* monoclinic gallium oxide, complex formed by a Hf atom occupying a Ga lattice site and a Li atom occupying a Ga lattice site, charge +1, spin 1, on the Ga site with 4 O at a mean 1.84 Å and the Ga site with 6 O at a mean 2.00 Å, about C1 symmetry: r2SCAN on HSE06 geometries summed spin population Σρ(Ga) -0.04 electrons, summed spin population Σρ(Hf) 0.00 electrons, summed spin population Σρ(Li) -0.01 electrons, summed spin population Σρ(O) 2.05 electrons
* wurtzite GaN (space group P63mc), In on Ga's site next to Zn on Ga's site, charge 0, spin 1/2, about Cs symmetry: DD-PBE0 on HSE06 geometries summed spin population Σρ(Ga) -0.03 electrons, summed spin population Σρ(In) 0.00 electrons, summed spin population Σρ(N) 0.99 electrons, summed spin population Σρ(Zn) 0.04 electrons
* gallium phosphide, Ru atom occupying a Ga lattice site, charge state -1, S = 1, approximately C_3v symmetry: HSE06 (remark: the ground state is unsure) summed spin population Σρ(Ga) 0.30 electrons, summed spin population Σρ(P) 0.56 electrons, summed spin population Σρ(Ru) 1.14 electrons
* alpha-quartz silica (space group #154), complex formed by a Ga atom occupying a Si lattice site and a Ga atom occupying a Si lattice site, -1 charge state, S = 1/2, symmetry close to C1: HSE06 summed spin population Σρ(Ga) -0.01 electrons, summed spin population Σρ(O) 1.01 electrons, summed spin population Σρ(Si) 0.00 electrons
* ordered Hf$_{0.5}$Zr$_{0.5}$O$_2$ (space group #7), complex formed by a Ga atom occupying a Hf lattice site and an O vacancy, polar orthorhombic phase, alternating Hf/Zr (001) layers, charge state 0, S = 1/2, O site coordinated by 2 Hf and 1 Zr (average distance 2.11 Å), approximately C1 symmetry: HSE06 (remark: this charge is never the stable one) summed spin population Σρ(Ga) 0.43 electrons, summed spin population Σρ(Hf) 0.07 electrons, summed spin population Σρ(O) 0.40 electrons, summed spin population Σρ(Zr) 0.10 electrons
* germanium, complex formed by substitutional Ga and substitutional S, expt. lattice, charge state 0, total spin 1/2, point group ≈ C3v: HSE06 (remark: the cell is far too small for this state; sensitive to the k-mesh) summed spin population Σρ(Ga) 0.01 electrons, summed spin population Σρ(Ge) 0.93 electrons, summed spin population Σρ(S) 0.06 electrons